DFT results

crystal  space group  case  theory  result
CuMgSe3Y  #11  -  r2SCAN  mean phonon frequency (Y) 131 cm-1; mean phonon frequency (Cu) 127 cm-1; mean phonon frequency (Mg) 202 cm-1; mean phonon frequency (Se) 139 cm-1
rock-salt strontium monosulfide  #225  temp. 600 K  r2SCAN+rVV10  frequency below which heat is carried (50%) 64 cm-1; frequency below which heat is carried (90%) 141 cm-1